PBEsol run on vacancy-ordered double perovskite cesium hexachlorotellurate(IV), biaxially strained by +2% in the (001) plane finished: crystal density = 3.477 g/cm3, average nearest-neighbour interatomic distance = 2.800 angstrom, shortest Cl–X distance (X in the first shell) = 2.540 angstrom, distance from Cl to its farthest first-shell neighbor = 2.549 angstrom, strain along the (001) plane normal = -1.740 % [experiment: unstrained Cs2TeCl6 (cubic, Fm-3m): density 3.51 g/cm³]